According to HISS, interstitial O in amorphous InGaZnO4 (at a site where it rests at charge 0 as a peroxide ion, with O bonded to Ga at 1.88 Å, Zn at 2.07 Å, and O bonded to Zn at 2.00 Å, Zn at 2.22 Å) (remark: a learned potential made the glass; not checked against measurements, and a related check on crystals missed; one site in one model; includes a lasting rearrangement of the glass) has a transition level below conduction band (0/-2) of 1.53 eV and a transition level above valence band (0/-2) of 1.96 eV.
According to PBEsol ΔSCF on r2SCAN geometries, a pair made of a substitutional boron dopant and a nickel interstitial in Si-I (charge -1, atom: Si with 1 B at 2.14 Å, 1 Ni at 2.37 Å and 3 Si at 2.37 to 2.43 Å, 2.1 Å from the defect) (remark: such values missed their lab check; one k-point can split like atoms by about 0.3 eV; the frozen core may make Si's shifts 10 to 20% too large) has a core-level Si 2p binding-energy shift (relative to the perfect crystal) of -0.21 eV.
According to DFT (LDA), zinc blende GaN with Ca on 16.7% of the cation sites and Ti on 16.7% of the cation sites (stress-free, one quasi-random Ga32Ca8Ti8N48 cell) (remark: not checked against measurements) has an energy relative to the wurtzite phase of 39.7 meV per formula unit.
At the HSE06 (partly with r2SCAN force constants) + T-matrix and Boltzmann transport level, C on B's site in BN (F-43m) (charge -1, C relaxed off the site, no free-carrier scattering, 1e20 defects/cm³) (remark: the same calculation in r2SCAN missed its lab check on dopants that give free carriers; the defect's scattering is probably a little low) shows a mean phonon-defect scattering rate from the force-constant change alone (3 THz) of 0.12 ns⁻¹, a mean phonon-defect scattering rate from the force-constant change alone (4 THz) of 0.42 ns⁻¹, a mean phonon-defect scattering rate from the force-constant change alone (6 THz) of 2.6 ns⁻¹, a mean phonon-defect scattering rate from the force-constant change alone (8 THz) of 13 ns⁻¹, a mean phonon-defect scattering rate from the force-constant change alone (12 THz) of 100 ns⁻¹ and a mean phonon-defect scattering rate from the force-constant change alone (16 THz) of 100 ns⁻¹.
At the scalar-relativistic MP2 level, the isolated neutral Li–Cr diatomic system (lowest-energy state found, with respect to the isolated atoms) (remark: not checked against measurements) shows an interaction energy (0.3 Å apart) of 700.5 eV, an interaction energy (0.35 Å apart) of 477.5 eV, an interaction energy (0.4 Å apart) of 336.9 eV, an interaction energy (0.45 Å apart) of 245.5 eV, an interaction energy (0.5 Å apart) of 184.2 eV and an interaction energy (0.6 Å apart) of 110.5 eV.
At the rev-vdW-DF2//r2SCAN+rVV10 level, the reaction Ga(acac)2* + F* + Hacac(g) → Ga(acac)3* + HF(g) at a top Ga atom (originally bonded to 3 F and 2 O) on fluorinated β-phase Ga2O3(010) with 11.6 F per square nanometre (lateral cell area of 1.37 nm²) (remark: not checked against measurements; a state may be metastable; crowded by its periodic images; the surface is metastable, as it has a lower form) shows a reaction energy of the ligand's uptake of 0.74 eV.
According to DD-r2SCAN, a pair made of a substitutional nitrogen dopant and a substitutional silicon dopant in diamond-cubic Ge (M_tot = 0 μ_B at q = +1, M_tot = 1 μ_B at q = 0) (remark: a lower electronic state was found; one charge would lose its carrier to a band; such values missed their lab check) has a relaxation energy (charge +1, from the geometry of charge 0) of 0.25 eV, a Huang Rhys factor (charge +1, from the geometry of charge 0) of 14, an effective phonon energy (charge +1, along the +1/0 configuration coordinate) of 18 meV, a relaxation energy (charge 0, from the geometry of charge +1) of 0.23 eV, a Huang Rhys factor (charge 0, from the geometry of charge +1) of 18 and an effective phonon energy (charge 0, along the +1/0 configuration coordinate) of 13 meV.
At the DFT (r2SCAN) level, a Ga atom (bonded to 4 O; 2.44 Å from the defect) at an O vacancy holding one H (charge -1; as H on metal; the missing O was bonded to 2 Ga and 2 Zn; nearest metals Ga at 1.1 Å, Ga at 1.7 Å, Zn at 2.5 Å, Ga at 3.2 Å and Zn at 3.4 Å) in Ga-Zn-O in the amorphous phase (Ga:Zn at. ratio 2:1) (remark: such values missed their lab check; a learned potential made the glass; metals trap two of the electrons, and in HSE06 such forms are almost never as stable as charge +1; includes a lasting rearrangement of the glass) shows a quadrupole coupling C_Q of ⁷¹Ga of 21.2 MHz and a field-gradient asymmetry η of 0.61.
At the HSE06-D3//r2SCAN+rVV10 level, AlCl3 adsorbed on hydroxylated α-cristobalite SiO2(101) with 4.9 single Si–OH groups per nm² (intact molecule, surface coverage 0.61 nm^-2) (remark: the same calculation in r2SCAN+rVV10 missed its lab check) shows an adsorption energy (against half a free Al2Cl6 molecule) of -1.05 eV.
At the r2SCAN+rVV10//rev-vdW-DF2 level, *N(CH3)3 → *CH3N(CH2)CH3 + *H over Cu(111) (remark: not checked against measurements) shows a reaction energy (each species adsorbed separately) of 0.75 eV.
According to r2SCAN + spin-orbit coupling, β-MoB (Cmcm, No. 63) (remark: not checked against measurements) has a Fermi surface area summed over both spins of 41.8 Å⁻², a mean Fermi velocity of 6.96 ×10⁵ m/s and a density of states at the Fermi level of 0.428 states/(eV atom).
According to HSE06 on r2SCAN geometries, a Zn atom (bonded to 4 O; to 5 O without the defect; 2.96 Å from the defect) at interstitial H (charge -1; as a hydroxyl; nearest metals Zn at 2.6 Å, In at 2.6 Å, Zn at 3.0 Å, In at 3.0 Å and In at 3.2 Å) in amorphous indium gallium zinc oxide with an atomic ratio of In:Ga:Zn = 5:1:3 (remark: such values missed their lab check; a learned potential made the glass; it may ionize in a larger cell; metals trap two of the electrons, and in HSE06 such forms are almost never as stable as charge +1; includes a lasting rearrangement of the glass) has a quadrupole coupling C_Q of ⁶⁷Zn of 33.7 MHz.
According to r2SCAN+rVV10 on rescaled rev-vdW-DF2 geometries, the Ni_Ru defect 2.1 Å below the Ru(0001) surface (remark: the same calculation in rev-vdW-DF2 missed its lab check on pure metals) has a substitution energy (Ni taken from ferromagnetic solid Ni, Ru returned to solid Ru) of 0.56 eV and a segregation energy (from the like site 4.2 Å deep, negative if this site is favored) of 0.15 eV.
At the r2SCAN+rVV10 level, neodymium-doped HfO2 in the polar Pca2_1 phase, Nd on 6.25% of cation sites with compensating V_O on 1.56% of O sites (stress-free, single Hf30Nd2O63 special quasirandom structure, collective polarization reversal through the nonpolar tetragonal intermediate) (remark: the tetragonal structure is distorted; 4f levels left out) shows a volume per cation site (at the transition state) of 33.74 Å³ and a theoretical band gap (at the transition state) of 4.8 eV.
At the HSE06 on r2SCAN geometries level, a Zn atom (bonded to 5 O; to 4 O without the defect; 3.94 Å from the defect) at interstitial H (charge -1; as a hydroxyl; nearest metals Zn at 2.4 Å, Zn at 2.5 Å, In at 2.5 Å, Zn at 2.5 Å and In at 2.9 Å) in amorphous indium gallium zinc oxide with an atomic ratio of In:Ga:Zn = 5:1:6 (remark: such values missed their lab check; a learned potential made the glass; metals trap two of the electrons, and in HSE06 such forms are almost never as stable as charge +1; includes a lasting rearrangement of the glass) shows a quadrupole coupling C_Q of ⁶⁷Zn of 8.8 MHz.
At the r2SCAN with a full core hole level, an O atom (neighbours Ga at 1.84 Å (which has 4 O), Ga at 1.90 Å (5 O), Zn at 1.96 Å (5 O)) in amorphous indium gallium zinc oxide with an atomic ratio of In:Ga:Zn = 2:1:2 (undefected host, quenched structure no. 3, broadening width 1 eV, energies corrected to reproduce the experimental peak in ZnO) (remark: such values missed their lab check; a learned potential made the glass) shows an onset of the O K-edge absorption (where the cross-section reaches 0.25 Mb) of 532.66 eV, a centroid of the O K-edge absorption (over 528 to 548 eV) of 538.90 eV, a peak energy of the O K-edge absorption (1st of 3 peaks) of 534.6 eV, a peak energy of the O K-edge absorption (2nd of 3 peaks) of 536.4 eV and a peak energy of the O K-edge absorption (3rd of 3 peaks) of 545.1 eV.